Simulation summary

r²SCAN+D3(BJ) gives C8H18As2O4 (C2/m, #12) a mean distance from the As site to its 2 nearest neighbours of 1.740 Å.
DFT (r2SCAN) gives CrAsS2 (C2/m, #12) a mean distance from the As site to its 2 nearest neighbours of 2.521 Å.
DFT (r2SCAN) predicts that ScAsS2 (C2/c, #15) has a mean distance from the As site to its 2 nearest neighbours of 2.503 Å.